crystal, space group, functional, result
C20H26N4O6, No. 2, r²SCAN+rVV10, m*_DOS (electrons) 7.1 m₀; effective density of states at the conduction band edge at 300 K 4.8e+20 cm⁻³; gap to the next-higher conduction band 0.94 eV; valence-band hole effective mass 4.6 m₀; hole DOS mass m_dh 8.9 m₀; hole effective density of states (Nv) at 300 K 6.7e+20 cm⁻³
PdNa2S2, No. 36, r2SCAN, m*_DOS (electrons) 2.4 m₀; effective density of states at the conduction band edge at 300 K 9.5e+19 cm⁻³; gap to the next-higher conduction band 0.17 eV; valence-band hole effective mass 2.2 m₀; hole DOS mass m_dh 2.7 m₀; hole effective density of states (Nv) at 300 K 1.1e+20 cm⁻³
MoRb2F7, No. 31, r²SCAN+U, m*_DOS (electrons) 18 m₀; effective density of states at the conduction band edge at 300 K 1.8e+21 cm⁻³; energy offset of the next same-spin conduction band 0.00 eV; absolute energy difference between the majority- and minority-spin conduction band edges 0.63 eV; valence-band hole effective mass 22 m₀; hole DOS mass m_dh 12 m₀
AuAgBa4O6, No. 63, r2SCAN, m*_DOS (electrons) 3.0 m₀; effective density of states at the conduction band edge at 300 K 1.3e+20 cm⁻³; gap to the next-higher conduction band 0.00 eV; valence-band hole effective mass 1.0 m₀; hole DOS mass m_dh 1.6 m₀; hole effective density of states (Nv) at 300 K 5.2e+19 cm⁻³
C15H14N2OSe, No. 2, r²SCAN+rVV10, m*_DOS (electrons) 5.4 m₀; effective density of states at the conduction band edge at 300 K 3.1e+20 cm⁻³; gap to the next-higher conduction band 0.00 eV; valence-band hole effective mass 7.7 m₀; hole DOS mass m_dh 7.9 m₀; hole effective density of states (Nv) at 300 K 5.6e+20 cm⁻³
Ba3BPS7, No. 62, r²SCAN+rVV10, m*_DOS (electrons) 1.6 m₀; effective density of states at the conduction band edge at 300 K 4.9e+19 cm⁻³; gap to the next-higher conduction band 0.00 eV; valence-band hole effective mass 1.3 m₀; hole DOS mass m_dh 3.4 m₀; hole effective density of states (Nv) at 300 K 1.5e+20 cm⁻³
ZrAg2Se2S, No. 12, r2SCAN, m*_DOS (electrons) 3.7 m₀; effective density of states at the conduction band edge at 300 K 1.8e+20 cm⁻³; gap to the next-higher conduction band 0.20 eV; valence-band hole effective mass 1.0 m₀; hole DOS mass m_dh 2.0 m₀; hole effective density of states (Nv) at 300 K 7.3e+19 cm⁻³
CeAg3Br7, Cm, r²SCAN+rVV10, m*_DOS (electrons) 36 m₀; effective density of states at the conduction band edge at 300 K 5.4e+21 cm⁻³; gap to the next-higher conduction band 0.07 eV; valence-band hole effective mass 1.6 m₀; hole DOS mass m_dh 3.4 m₀; hole effective density of states (Nv) at 300 K 1.5e+20 cm⁻³